Simulation summary

According to Stillinger-Weber (force field), HgSe2Zn in R3m, rhombohedral has a C44 of 17.46 GPa, a VRH Poisson's ratio of 0.331, an aggregate compressional wave velocity VP of 3.572 km/s, a polycrystalline transverse sound velocity of 1.795 km/s and a θD from the mean sound velocity of 204.3 K.
At the PBEsol level, CNNaO in R3m, rhombohedral shows a C44 of 0.51 GPa.